DFT results

According to BEEF-vdW on rescaled rev-vdW-DF2 geometries, the Ru_Co defect 1.9 Å beneath the Co/Si-terminated (110) surface of CoSi2 (remark: the same calculation in rev-vdW-DF2 missed its lab check on pure metals; metastable, as the impurity lies lower away from the site) has a Ru_Co defect formation energy (μ_Ru from solid Ru, μ_Co from ferromagnetic bulk Co) of 0.72 eV and an energy change on moving the impurity to this site from an equivalent site 3.8 Å below the surface of -0.05 eV.